Computed values

Q: What does DFT-r2SCAN give for SmPdCd [P6̄2m]?
A: The mean atoms-in-molecules (AIM) charge on Sm is 1.50 e, the mean atoms-in-molecules (AIM) charge on Pd is -1.24 e and the mean atoms-in-molecules (AIM) charge on Cd is -0.26 e.

Task: estimate the DFT-r2SCAN result for CrMn₃Ge [Cm].
Answer: mean atoms-in-molecules (AIM) charge on Cr 0.32 e, mean atoms-in-molecules (AIM) charge on Mn 0.20 e and mean atoms-in-molecules (AIM) charge on Ge -0.93 e